Simulation summary

SrAlSi in P6̄m2, no. 187, r2SCAN-relaxed structure
functional: r2SCAN+SOC + Boltzmann transport with a constant relaxation time
remark: the same calculation in r2SCAN missed its lab check on Hall coefficients for a constant mean free path; the mean Hall coefficient's sign depends on the scattering that is assumed
ordinary weak-field Hall coefficient at 295 K (negative if electron-like) (field along a): 1.47 ×10⁻¹⁰ m³/C
ordinary weak-field Hall coefficient at 295 K (negative if electron-like) (field along c): -0.363 ×10⁻¹⁰ m³/C
ordinary weak-field Hall coefficient at 295 K (negative if electron-like) (averaged over directions): 0.861 ×10⁻¹⁰ m³/C

Cl at the Σ7 symmetric tilt GB with (321) boundary plane and [1̄11] rotation axis in fcc Ir, one impurity atom per 0.83 nm²
functional: r2SCAN
remark: only its sign was checked against measurements
Rice-Wang change in the work of separation per solute atom (negative if embrittling) (solute at its most stable site on either fracture surface): -4.73 eV
change in the work of separation per area (solute at its most stable site on either fracture surface): -0.91 J/m²

gaseous MoF3(NH2), name: amidotrifluoromolybdenum
functional: ωB97M-V//ωB97X-D3(BJ)
Mo 4d share of the orbital emptied by vertical ionization: 62 %
F 2p share of the orbital emptied by vertical ionization: 20 %
N 2p share of the orbital emptied by vertical ionization: 13 %
share of the orbital emptied by vertical ionization that lies outside the free atoms' occupied shells: 5 %
root-mean-square radius of the orbital emptied by vertical ionization: 1.4 Å

2×1-reconstructed Si(100) slab with both atoms of every dimer singly H-terminated, Si atom (in C6H15O3Si; bonded to 3 O, and to Si of the surface) of the adsorbed product of the step Si-H* + Si(OEt)4 → Si-Si(OEt)3* + EtOH, θ = 0.85 nm⁻²
functional: HSE06 ΔSCF on r2SCAN+rVV10 geometries
remark: not checked against measurements; the product may have lower forms
core-level Si 2p3/2 binding-energy shift (relative to Si bonded to 4 O in gaseous Si(OEt)4): -1.53 eV

tetragonal (P42/nmc) Hf0.5Zr0.5O2 with Y on 6.25% of the cation sites and F on 3.12% of the anion sites, stress-free, one quasi-random Hf15Zr15Y2O62F2 cell
functional: PBEsol
remark: the same calculation in r2SCAN+rVV10 missed its lab check
mean static permittivity (at fixed strain): 50.5
lowest principal static permittivity (at fixed strain): 20.6
middle principal static permittivity (at fixed strain): 64.5
highest principal static permittivity (at fixed strain): 66.3

0.25 ML O(hcp)/Ru(0001)-(2×2), C atom (bonded to O and Ru of the surface) of reacted CF (split into CO (with O from the slab, on Ru) and F (on Ru)), θ = 0.99 nm⁻²
functional: r2SCAN on r2SCAN+rVV10 geometries
remark: other products may be lower
Bader charge of C (ground state): 0.93 e
Bader charge of C (with the core hole, counting its charge): 0.25 e
adsorbate's gain of Bader electrons with the core hole (which overstates the charge transfer): 1.69

the reaction CH3CHCHCH2* → CH2CHCHCH2* + H* on Rh(111)
functional: harmonic transition-state theory on RPBE//rev-vdW-DF2
log10 of the forward rate constant in s⁻¹ (200 °C): 6.6
log10 of the forward rate constant in s⁻¹ (300 °C): 7.6
log10 of the forward rate constant in s⁻¹ (400 °C): 8.3
log10 of the backward rate constant in s⁻¹ (300 °C, per site at unit coverages): 6.9

gaseous Nb(OEt)4, name: tetraethoxoniobium
functional: ωB97M-V without VV10//ωB97X-D3(BJ)
dipole moment: 0.11 D